DFT results

We ran DFT-r2SCAN on nickel at the nitrogen position (Ni_N) in Ta5N6 (tantalum nitride) (No. 193) and found that its Bader charge on Ni is -0.19 e, its local magnetic moment on Ni is 0 μ_B, its V_rel is 2.6 Å3, its shortest nickel-nitrogen distance is 2.19 Å and its shortest nickel-tantalum distance is 2.51 Å.
We ran r2SCAN on r2SCAN+rVV10 geometries on a surface Ni atom (bonded to 5 Si, and to Ta of the adsorbate; level with the adsorbate-free surface's top heavy atom) beside reacted Ta(NMe2)5 (split into C8H24N4Ta (on Ni and Si) and C2H6N (on Ni and Si)) on bare NiSi (010) substrate (Pnma axes, b < a, c) (adsorbate coverage of 0.44 per nm²) (remark: the thin slab distorts; the surface is metastable, as it has a lower form; other products may be lower) and found that its Bader effective charge of nickel in the ground state is -0.46 e and its q_Bader(Ni) with the core hole (hole charge included) is -0.10 e.